Simulation summary

Formula  Case  Method  Remark  Core-level Hf 4f7/2 binding-energy shift (relative to the substrate's own line) [eV]
bare m-HfO2(001) surface  surface Hf atom (bonded to 6 O; 0.8 Å below the adsorbate-free surface's top heavy atom) beside intact adsorbed Si2H6, coverage = 0.95/nm2  PBEsol ΔSCF on r2SCAN+rVV10 geometries  its lab check passed, but had no case like this; the surface is metastable, as it has a lower form; at best metastable, as a reacted form is lower; a bond of the surface opens; less sure for a transition metal in a compound  0.10